{"formula": "Cs-Na-Hg compound CsNa₆Hg₄", "sg": "P-6m2, #187", "xc": "DFT (r2SCAN)", "modulus of elasticity in shear [GPa]": 5, "Young's modulus [GPa]": 14}
{"formula": "bcc vanadium", "measured": "shear modulus 46.4 GPa, Young's modulus 125 GPa", "xc": "r²SCAN+rVV10", "modulus of elasticity in shear [GPa]": 31, "Young's modulus [GPa]": 89}
{"formula": "Tb₃Sb₂Te", "sg": "C2/c, #15", "xc": "r²SCAN+rVV10", "modulus of elasticity in shear [GPa]": 42, "Young's modulus [GPa]": 104}
{"formula": "Ag-Au-Zn compound Ag₅Au₄Zn₂", "sg": "P-1, #2", "xc": "DFT (r2SCAN)", "modulus of elasticity in shear [GPa]": 22, "Young's modulus [GPa]": 61}
{"formula": "BaSbTe₃", "sg": "P2₁2₁2₁, #19", "xc": "DFT (r2SCAN)", "modulus of elasticity in shear [GPa]": 13, "Young's modulus [GPa]": 34}
{"formula": "Pd6SnBi2", "sg": "I4mm", "xc": "r²SCAN+rVV10", "modulus of elasticity in shear [GPa]": 31, "Young's modulus [GPa]": 86}
{"formula": "Ca-Rh-Ga compound Ca₃Rh₄Ga₄", "sg": "I-43m, #217", "xc": "DFT (PBEsol)", "modulus of elasticity in shear [GPa]": 36, "Young's modulus [GPa]": 97}
{"formula": "Ba₂Y₂O₅ (barium yttrium oxide)", "sg": "Pbam, #55", "xc": "DFT (r2SCAN)", "modulus of elasticity in shear [GPa]": 37, "Young's modulus [GPa]": 97}
{"formula": "Y4CoGe8", "sg": "Pmm2", "xc": "DFT (r2SCAN)", "modulus of elasticity in shear [GPa]": 54, "Young's modulus [GPa]": 132}
{"formula": "Nb₂V₂C₃ (niobium vanadium carbide)", "sg": "C2/m, #12", "xc": "DFT (r2SCAN)", "modulus of elasticity in shear [GPa]": 145, "Young's modulus [GPa]": 362}
{"formula": "Nb₄CrSi₃ (niobium chromium silicide)", "sg": "I4/mcm, #140", "xc": "DFT (r2SCAN)", "modulus of elasticity in shear [GPa]": 114, "Young's modulus [GPa]": 283}
{"formula": "SrPbO₂ (strontium lead oxide)", "sg": "C2/c, #15", "xc": "DFT (r2SCAN)", "modulus of elasticity in shear [GPa]": 33, "Young's modulus [GPa]": 84}